Computed values

AgInI2, 2D form, +1.6% uniaxial strain along the shortest lattice vector, other dimensions fixed / LAK (remark: doubtful) / mh* (harmonic average over directions) 0.896 m_e
Ba2TiPbO6 in P4mm / DFT (PBE) (remark: doubtful) / mh* (harmonic average over directions) 1.262 m_e
ordered Mg0.2Zn0.8Se0.2Te0.8 in Imm2 / DFT (PBE) / mh* (harmonic average over directions) 0.231 m_e
CdB2TiO6 in R-3 / DFT (PBEsol) / mh* (harmonic average over directions) 1.082 m_e